Computed values

extra Rh atom in methyl-doped organosilicate glass (SiCOH) at one CH3 to three Si, charge +1, Fermi level at mid-gap, mean over cells' lowest sites by r2SCAN+rVV10 on r2SCAN geometries (remark: not checked against measurements; the glass is a bond-switching model) → solution energy (against bulk Rh) 3.77 eV, solution energy (against a free Rh atom) -2.01 eV
bare Ir(111) surface, C atom (bonded to 3 H and C; one of 6 alike) of intact adsorbed W(NtBu)2(NMe2)2, coverage 0.63 per nm² by r2SCAN ΔSCF on r2SCAN+rVV10 geometries (remark: not checked against measurements; a charge-transfer final state, so the main line may lie higher) → core-level C 1s binding-energy shift (relative to C bonded to 3 H and C in gaseous W(NtBu)2(NMe2)2, after adding the adsorbate-free surface's work function) 0.54 eV, final-state (screening) part of the C 1s shift (relative to C bonded to 3 H and C in gaseous W(NtBu)2(NMe2)2, after adding the adsorbate-free surface's work function) -1.21 eV